Calculations on La2AlP3 (C2/c) with r²SCAN yield a linear pressure coefficient of Eg of -7.6 meV/GPa, a calculated hydrostatic deformation potential of the gap (dE_g/dlnV) of 0.52 eV, a calculated slope of the minimum direct gap vs. ln(V/V0) of 1.40 eV and a bulk modulus of 68.9 GPa.
Calculations on ScCoIrB2 (I-4m2) with r²SCAN yield a calculated band-gap energy of 0.0 eV.
Calculations on NpO2 (Fm-3m) with r²SCAN yield a magnetic moment at the Np site of 2.69 μ_B.
Calculations on tellurium tetrafluoride (P2_12_12_1) with r²SCAN+rVV10 yield a 5s orbital population per Te atom (occupied states) of 1.6, a barycentre of the filled part of the Te 5s band referenced to the valence band edge Ev of -7.31 eV, a 5p orbital population per Te atom (occupied states) of 1.5, a barycentre of the filled part of the Te 5p band referenced to the valence band edge Ev of -4.37 eV, a 2p orbital population per F atom (occupied states) of 5.6 and a barycentre of the filled part of the F 2p band referenced to the valence band edge Ev of -2.89 eV.
With r²SCAN, we obtain for C38-type manganese aluminum germanide a Fermi-level DOS projected onto Mn 3d orbitals (per eV per Mn atom) of 0.60, a Fermi-level DOS projected onto Al 3p orbitals (per eV per Al atom) of 0.10, a Fermi-level DOS projected onto Ge 4s orbitals (per eV per Ge atom) of 0.020 and a Fermi-level DOS projected onto Ge 4p orbitals (per eV per Ge atom) of 0.14.
Calculations on C18H13N3O (P-1) with r²SCAN+rVV10 yield a 2p orbital population per C atom (occupied states) of 2.8, a barycentre of the filled part of the C 2p band referenced to the valence band edge Ev of -4.92 eV, a 1s orbital population per H atom (occupied states) of 0.7, a barycentre of the filled part of the H 1s band referenced to the valence band edge Ev of -5.62 eV, a 2p orbital population per O atom (occupied states) of 4.6 and a barycentre of the filled part of the O 2p band referenced to the valence band edge Ev of -2.80 eV.
With r²SCAN, we obtain for Ir8Pd (I4/mmm) a volume of 14 A^3/atom.
Calculations on Ca2Ni2Sn (Immm) with r²SCAN yield a DOS at the Fermi level (SOC included) of 0.64 per eV per atom.
With r²SCAN, we obtain for LaNiSiH (P4/nmm) a Vzz(La) of -0.53 ×10²¹ V/m², a lanthanum electric field gradient (EFG) asymmetry parameter of 0.00, a magnitude of the La quadrupole coupling constant of 2.64 MHz, a highest-frequency La NQR line of 0.566 MHz, a Vzz(Ni) of -0.46 ×10²¹ V/m² and a nickel electric field gradient (EFG) asymmetry parameter of 0.00.
With r²SCAN shifted to the HSE06 gap, we obtain for CaIn2SnO6 (R3) a photon energy at which the direct absorption coefficient reaches 1 μm⁻¹ of 3.74 eV, a calculated absorption onset relative to the band gap of 0.38 eV, a photon energy at which the direct absorption coefficient reaches 10 μm⁻¹ of 4.37 eV, a direct optical absorption coefficient α at λ = 589 nm of 0.00 per μm and a photovoltaic efficiency limit of a 0.5 μm film from direct optical transitions of 0.7 %.
Calculations on KErCl4 (C2/c) with r²SCAN+rVV10 yield a volume of 32 A^3/atom.
Calculations on La3IrGe3 (C2/m) with r²SCAN yield a total spin moment (SOC included) of 0.91 μB per formula unit.